Simulation summary

We ran HISS on a Si dangling bond (backed by three O) near the interface of SiO2 on Si(001) (3.1 Å into the amorphous SiO2 from interface 1, total charge 0, reaction: Si-Cl + H2O → Si-OH + HCl) (remark: one path at one site in one model; the top is that of the reactants' approach, before the bond breaks; not checked against measurements) and found that its relative energy of the transition structure (zero: neutral passivated defect alone + gaseous H2O) is 0.69 eV.